{"formula": "AlAuCa(100) slab", "sg": "P4/nmm", "case": "d_slab = 15.0 Å", "xc": "PET-OMAD-S (machine-learned potential)", "surface formation energy [J m⁻²]": 0.95}
{"formula": "Zn2IrTa(100) slab", "sg": "I-4m2", "case": "d_slab = 10.4 Å", "xc": "r2SCAN+D3(BJ)+SOC", "surface formation energy [J m⁻²]": 2.55}
{"formula": "Mg2SrP2O8(10-11) slab", "sg": "P-3", "case": "d_slab = 11.8 Å", "xc": "r2SCAN+rVV10", "surface formation energy [J m⁻²]": 0.62}
{"formula": "IrBa2O6(110) slab", "sg": "Fm-3m", "case": "d_slab = 5.7 Å", "xc": "HSE06", "remark": "doubtful: it includes the strain energy of another functional's geometry", "surface formation energy [J m⁻²]": 0.29}